{"formula": "InGaZnO₄ (amorphous)", "case": "Ga atom (bonded to 4 O; 2.64 Å from the defect) at interstitial H (charge -1; as H on metal; nearest metals Ga at 1.6 Å, Ga at 2.6 Å, In at 2.7 Å, Zn at 2.9 Å and Ga at 3.0 Å)", "xc": "r2SCAN meta-GGA", "remark": "such values missed their lab check; a learned potential made the glass; usually not the lowest form at this charge; the sign means little, as η is near 1", "quadrupole coupling C_Q of ⁷¹Ga [MHz]": -18.7, "field-gradient asymmetry η": 0.92}